Calculated properties

Compound  Case  Theory  Remark  Smallest bonded Y–O distance [Å]  max. Y-O bond distance [Å]  Y(surface)-O(adsorbate) bond distance [Å]
hydroxylated bixbyite Y2O3(111), with 3.1 bridging OH per nm²  surface Y atom (bonded to 6 O, and to O of the adsorbate; 1.5 Å below the adsorbate-free surface's top heavy atom; one of 2 alike) beside reacted HCOOH (split into CHO2 (on Y) and H (on O)), coverage 0.52 per nm²  r²SCAN+rVV10  other products may be lower  2.22  2.90  2.74